First-principles data

According to PBEsol at r2SCAN's lattice, a boron atom occupying a silicon lattice site paired with a titanium atom occupying a silicon lattice site (BSi–TiSi) in β-trisilicon tetranitride (charge -1, Cs symmetry, local vibrational mode: the 3rd highest of 3, mostly of atoms other than the defect's B, in a phonon gap) (remark: its lab check passed, but had no case like this; may lie within the host's longitudinal optical band) has an ω_harm of 773 cm-1. At the r2SCAN+rVV10 level, a gain peak (mostly the Ge-H stretch of GeH bonded to three Si) in the infrared difference spectrum (after less before, reacting groups only, field normal to the surface, 20 cm-1 line width) of the step AsH3(g) → AsH2* + H* (at neighbouring atoms of two dimers in one row (bare Ge and bare Ge)) on clean Si(001)-2×1 (2.4 nm² cell) (remark: the product may have lower forms) shows a harmonic vibrational wavenumber ν̃ of 2090 cm-1.